Crystal & Space group & Theory & Mean distance from the Se site to its 4 nearest neighbours [Å] \\
\hline
Cd$_{3}$MgSeTe$_{3}$ & Pm & r2SCAN meta-GGA & 2.686 \\
Zn$_{2}$CdBeSe$_{4}$ & Cm & r2SCAN meta-GGA & 2.457 \\